DFT results

F/a-Al₂O₃ at 7.2 F atoms nm⁻², intact adsorbed HF, coverage 0.90 per nm² by r²SCAN on r²SCAN+rVV10 geometries (remark: one small patch, and a learned potential made the glass; the surface is metastable, as it has a lower form; at best metastable, as a reacted form is lower; a bond of the surface opens) → change in vacuum level on adsorption (after minus before) 0.03 eV
clean Si(100)-p(2×2) surface with asymmetric dimers, adsorbed product of the step HfCl4 → HfCl3* + Cl*, coverage 0.85 per nm² by r²SCAN on r²SCAN+rVV10 geometries (remark: the product may have lower forms) → change in vacuum level on adsorption (after minus before) 0.49 eV
dried amorphous SiO2, with strained, exposed Si and 1.4 free OH per nm², adsorbed atomic O, coverage 0.69 per nm² by r²SCAN on r²SCAN+rVV10 geometries (remark: one small patch, and a learned potential made the glass; the surface is metastable, as it has a lower form; a bond of the surface opens) → change in vacuum level on adsorption (after minus before) -0.13 eV
hydroxylated m-HfO₂(1̄11) with terminal and bridging OH coverages of 2.3 and 2.3 nm⁻², intact adsorbed CO2, coverage 0.76 per nm² by r²SCAN on r²SCAN+rVV10 geometries (remark: at best metastable, as a reacted form is lower) → change in vacuum level on adsorption (after minus before) 0.27 eV